Compound; Case; Functional; Remark; Result
polar o-Hf0.5Zr0.5O2 with 12.5% of the cations replaced by Dy and 3.12% of the O sites left vacant as compensation; unstressed, one Hf14Zr14Dy4O62 special quasi-random structure, single-domain, long axis labelled 1, positive 3 along the polarization relative to the fluorite parent phase; LDA; not checked against measurements; "piezoelectric charge coefficient (d31) 4.1 pm/V; piezoelectric charge coefficient (d32) -3.7 pm/V; piezoelectric charge coefficient (d15) 4.8 pm/V; piezoelectric charge coefficient (d24) 14.0 pm/V"
scandium-doped wurtzite ZnO (4.17% of the cation sites) with 2.08% compensating cation vacancies; zero stress, one Zn45Sc2O48 special quasirandom structure (SQS), single-domain; r²SCAN; the same calculation in r2SCAN+rVV10 missed its lab check; "piezoelectric charge coefficient (d31) -10.6 pm/V; piezoelectric charge coefficient (d15) -12.5 pm/V"
wurtzite Al0.67Sc0.33N with 8.33% Zn and 8.33% Ti on the cation sublattice; zero stress, one Al24Sc16Ti4Zn4N48 special quasirandom structure (SQS), single-domain; HSE06; "the same calculation in r2SCAN+rVV10 missed its lab check; uncertain, as one strain is very soft"; "piezoelectric charge coefficient (d31) -13.1 pm/V; piezoelectric charge coefficient (d15) -1.9 pm/V"
hafnium-doped wurtzite Al0.67Sc0.33N (12.5% of the cation sites) with 4.17% compensating cation vacancies; zero stress, one Al24Sc16Hf6N48 special quasirandom structure (SQS), single-domain; HSE06; the same calculation in r2SCAN+rVV10 missed its lab check; "piezoelectric charge coefficient (d31) -15.6 pm/V; piezoelectric charge coefficient (d15) -0.9 pm/V"
wurtzite AlN with 16.7% Ca and 16.7% Si on the cation sublattice; zero stress, one Al32Ca8Si8N48 special quasirandom structure (SQS), single-domain; HSE06; the same calculation in r2SCAN+rVV10 missed its lab check; "piezoelectric charge coefficient (d31) -2.4 pm/V; piezoelectric charge coefficient (d15) -3.8 pm/V"
polar orthorhombic (Pca21) Hf0.5Zr0.5O2 with Er on 12.5% of the cation sites and compensating vacancies on 3.12% of the O sites; stress-free, one quasi-random Hf14Zr14Er4O62 cell, single domain, axis 1 the long one and 3 along the polarization as counted from fluorite; LDA; not checked against measurements; "piezoelectric charge coefficient (d31) 4.6 pm/V; piezoelectric charge coefficient (d32) -3.9 pm/V; piezoelectric charge coefficient (d15) 4.9 pm/V; piezoelectric charge coefficient (d24) 14.4 pm/V"
polar o-Hf0.5Zr0.5O2 with 18.8% of the cations replaced by Sc and 4.69% of the O sites left vacant as compensation; unstressed, one Hf13Zr13Sc6O61 special quasi-random structure, single-domain, long axis labelled 1, positive 3 along the polarization relative to the fluorite parent phase; r²SCAN; "not checked against measurements; the polar phase is strongly distorted; a more distorted form of the stress-free polar phase is lower; uncertain, as one strain is very soft"; "piezoelectric charge coefficient (d31) 8.3 pm/V; piezoelectric charge coefficient (d32) -4.5 pm/V; piezoelectric charge coefficient (d15) 13.6 pm/V; piezoelectric charge coefficient (d24) 21.7 pm/V"
wurtzite GaN with 33.3% Ca and 16.7% Nb on the cation sublattice; zero stress, one Ga24Ca16Nb8N48 special quasirandom structure (SQS), single-domain; PBEsol; "the same calculation in r2SCAN+rVV10 missed its lab check; uncertain, as one strain is very soft"; "piezoelectric charge coefficient (d31) -7.9 pm/V; piezoelectric charge coefficient (d15) -6.4 pm/V"
polar orthorhombic (Pca21) Hf0.5Zr0.5O2 with N on 6.25% of the anion sites and compensating vacancies on 3.12% of the O sites; stress-free, one quasi-random Hf16Zr16O58N4 cell, single domain, axis 1 the long one and 3 along the polarization as counted from fluorite; HSE06; not checked against measurements; "piezoelectric charge coefficient (d31) -0.4 pm/V; piezoelectric charge coefficient (d32) -2.3 pm/V; piezoelectric charge coefficient (d15) -1.1 pm/V; piezoelectric charge coefficient (d24) 11.3 pm/V"
polar o-Hf0.75Zr0.25O2 with 12.5% of the cations replaced by La and 3.12% of the O sites left vacant as compensation; unstressed, one Hf21Zr7La4O62 special quasi-random structure, single-domain, long axis labelled 1, positive 3 along the polarization relative to the fluorite parent phase; r2SCAN+rVV10; "not checked against measurements; uncertain, as one strain is very soft"; "piezoelectric charge coefficient (d31) -4.9 pm/V; piezoelectric charge coefficient (d32) -4.1 pm/V; piezoelectric charge coefficient (d15) 2.5 pm/V; piezoelectric charge coefficient (d24) 8.3 pm/V"
polar orthorhombic Hf0.5Zr0.5O2 whose cation sites are 6.25% Y and 6.25% Sc, with 3.12% of the O sites vacant to compensate; unstressed, one Hf14Zr14Y2Sc2O62 special quasi-random structure, single-domain, long axis labelled 1, positive 3 along the polarization relative to the fluorite parent phase; r²SCAN; "not checked against measurements; the polar phase is strongly distorted"; "piezoelectric charge coefficient (d31) 35.8 pm/V; piezoelectric charge coefficient (d32) -15.7 pm/V; piezoelectric charge coefficient (d15) 14.3 pm/V; piezoelectric charge coefficient (d24) 19.3 pm/V"
w-ZnS:Ca with Ca at 16.7% of cation sites; zero stress, one Zn40Ca8S48 special quasirandom structure (SQS), single-domain; LDA; "not checked against measurements; uncertain, as one strain is very soft"; "piezoelectric charge coefficient (d31) -9.0 pm/V; piezoelectric charge coefficient (d15) -8.2 pm/V"